Within r2SCAN+rVV10, HfCp2Cl2 adsorbed on bare Co(0001) (coverage 1.19 per nm², intact) is found to have a minimum Hf-Co distance between adsorbate Hf and surface Co of 3.04 Å, a minimum Cl-Co distance between adsorbate Cl and surface Co of 2.40 Å, a largest Δd(Hf-Cl) on adsorption of 0.281 Å, a largest Δd(Hf-C) on adsorption of 0.055 Å and a largest change in C–C bond distance upon adsorption of -0.016 Å.